Calculated properties

According to vdW-DF3-opt2, As replacing S (site 2 of 4) in SnW₂MoS₈ [P6̄m2] (1 out of 24) (remark: doubtful: it includes the strain energy of another functional's geometry) has a substitution energy of 1.9 eV. At the rSCAN level, Sn replacing Al in WFe₄Al [F4̄3m] (1 out of 4) (remark: doubtful: it includes the strain energy of another functional's geometry) shows a substitution energy of 1.0 eV.